Computed values

At the r²SCAN+rVV10 level, the (010) surface of TlNi3O6 in C2/m (12.7 Å film) (remark: doubtful: it includes the strain energy of another functional's geometry) shows a surface energy σ of 1.15 J m-2.
At the BEEF-vdW level, hexagonal Zr4GeC2As in P-6m2, hexagonal shows a calculated band-gap energy of 0.00 eV.
At the DFT-r2SCAN level, the point defect V_Hf^0 (10-fold site) in a sheet of Hf3Se2 (20-atom simulation cell) shows a thickness d from the bottommost to the topmost atom of 5.640 angstrom, a mean outward relaxation of the nearest neighbours around the defect of -0.070 angstrom and a largest displacement of a host atom of 0.090 angstrom.
At the DFT-r2SCAN level, the point defect C_i^0 in tetragonal SnYMg2N in P4/mmm, tetragonal (30 atoms per supercell, pure elements as reference) shows a defect formation energy of 2.45 eV.
At the DFT-PBEsol level, a (11-20)-oriented surface of rhombohedral RhKSe2 in R3m, rhombohedral (d_slab = 9.6 Å) (remark: doubtful: the gap is so narrow that the bands may be crossed or inverted) shows a calculated band-gap energy of 0.07 eV.
According to DFT-HSE06, the (10-10) surface of 2H-CuAlO2 in P63/mmc (12.3 Å film) has a surface energy σ of 0.96 J m-2.
At the DFT-r2SCAN level, monoclinic CrCu2Cs2Te4 in C2/m, monoclinic shows a volume per atom of 30.6 A^3/atom.
According to DFT-r2SCAN, a (11-20)-oriented surface of hexagonal IrB3 in P-6m2, hexagonal (d_slab = 7.3 Å) has a surface energy σ of 2.02 J m-2.
At the EAM (force field) level, rhombohedral Cu5AgCo in R3m, rhombohedral shows a bulk modulus of 122 GPa.
At the DFT-PBEsol level, the (100) surface of WRh3 in Pmmn (6.5 Å film) shows a work function Φ of 5.24 eV.
According to DFT-PBEsol, monoclinic MgAu2SiS3Se in Cm, monoclinic has a volume per atom of 21.2 A^3/atom.
According to r²SCAN+rVV10, the point defect Mn_In in w-InN (doped with 12.5% manganese) has a cell spin magnetic moment of 3.984 μ_B and a largest on-site spin moment of 3.518 μ_B.